| Crystal | Space group | Method | Abbe number |
|---|---|---|---|
| monoclinic NaC₂O₃N₂H₃ | P2₁/m, no. 11 | r2SCAN shifted to the HSE06 gap | 7.5 |
| triclinic C₁₂H₁₂FNO₃ | P1̄, no. 2 | r2SCAN+rVV10 shifted to the HSE06 gap | 9.9 |
| monoclinic barium strontium fluoride BaSr₂F₇ | C2/m, no. 12 | r2SCAN shifted to the HSE06 gap | 3.0 |
| rhombohedral cesium chloride CsCl₃ | R3̄m, no. 166 | r2SCAN+rVV10 shifted to the HSE06 gap | 16 |
| triclinic C₂₆H₂₂Bi₂Br₆S₄ | P1̄, no. 2 | r2SCAN+rVV10 shifted to the HSE06 gap | 3.8 |
| triclinic C₁₂H₁₁N₃O₃ | P1̄, no. 2 | r2SCAN+rVV10 shifted to the HSE06 gap | 5.5 |
| Ag(AsF6)F | Imma | r2SCAN shifted to the HSE06 gap | 5.0 |
| monoclinic C₁₁H₁₀ClNO₃ | P2₁, no. 4 | r2SCAN+rVV10 shifted to the HSE06 gap | 12 |
| triclinic francium chloride FrCl₄ | P1, no. 1 | r2SCAN+rVV10 shifted to the HSE06 gap | 5.6 |
| monoclinic C₂₁H₁₄NOP | P2₁, no. 4 | r2SCAN+rVV10 shifted to the HSE06 gap | 7.4 |
| monoclinic actinium copper oxide Ac₄CuO₇ | C2/m, no. 12 | r2SCAN shifted to the HSE06 gap | 8.8 |
| triclinic C₁₃H₁₃NO₆ | P1̄, no. 2 | r2SCAN+rVV10 shifted to the HSE06 gap | 7.4 |
| monoclinic C₁₂H₁₀N₂ | Pc, no. 7 | r2SCAN+rVV10 shifted to the HSE06 gap | 8.4 |
| triclinic C₁₄H₁₀CdN₆S₂ | P1̄, no. 2 | r2SCAN+rVV10 shifted to the HSE06 gap | 6.9 |